Computed values

Crystal, Case, Method, Remark, Ionization potential (IP) [eV]
GeBi₂S₂Te₂, 2D sheet, rSCAN, doubtful, 5.37
SnGeSSe, "2D sheet, -1% uniaxial strain along a shortest lattice vector", HSE06@PBE, -, 4.73
MnI₂, 2D sheet, HSE06, not the ground state, 6.28
GeSb₂Te₄, 2D sheet, rev-vdW-DF2, doubtful, 4.48
InSbSeTe₂, "2D sheet, +1% biaxial strain in its plane", LAK, doubtful, 5.64
WTe₂, 2D sheet, LDA, -, 4.98
PdSe2, sheet, HSE06@PBE, -, 6.05
BiSbSeTe₂, 2D sheet, r2SCAN, -, 5.33
GeTe, sheet, LDA, -, 4.28
BiAsSe₂Te, "2D sheet, -2% biaxial strain in its plane", PBE, doubtful, 5.70
Sn₃S₄Se₂, "2D sheet, +1% biaxial strain in its plane", HSE06@PBE, doubtful, 6.69
CaZnCl4, "sheet, on the lattice of CaCdCl4", PBE+D3(BJ), -, 7.94
Ge2BiSb3Te8, "sheet, +1.5% biaxial strain in its plane", PBE, doubtful, 4.66
TiCrCl₆, 2D sheet, r2SCAN, -, 5.59
InSb₃Se₆, 2D sheet, PBE+D3(BJ), doubtful, 5.24
Pb₂SSe, "2D sheet, +4% uniaxial strain along a shortest lattice vector", HSEsol, doubtful, 4.67
GeBi₂Te₄, "2D sheet, +1% biaxial strain in its plane", r2SCAN, doubtful, 5.43
Pt₄Se₃S₃Te₂, 2D sheet, LDA, doubtful, 5.12
Hf₂SnS₃Se₃, 2D sheet, LDA, doubtful, 6.15
GeBiSbS₄, "2D sheet, +0.5% biaxial strain in its plane", PBE, doubtful, 5.77
GeInSbSe₄, 2D sheet, HSE06@PBE, -, 5.59
SnS₂, "2D sheet, +2% uniaxial strain along a shortest lattice vector", r²SCAN+D3(BJ), -, 7.13
ScTeCl, 2D sheet, rSCAN, -, 7.28
Sn₂S₃Se, 2D sheet, PBEsol, doubtful, 6.23
RbF, "sheet, on the lattice of CsF", WC, -, 5.74
SnPtS₂Se₂, "2D sheet, +1% uniaxial strain in its plane, at right angles to a shortest lattice vector", rev-vdW-DF2, doubtful, 5.54
PbBi₂Te₄, 2D sheet, PBE, -, 5.36
InGaS₂, 2D sheet, revTPSS, doubtful, 6.60
Ga₂SeS, 2D sheet, PBEsol, doubtful, 6.21
HfS2, sheet, PBEsol, -, 6.33
PbSnS₂, 2D sheet, HSE06@PBE, doubtful, 5.06
PtTe₂, "2D sheet, +2.25% uniaxial strain along a shortest lattice vector", PBE, -, 4.77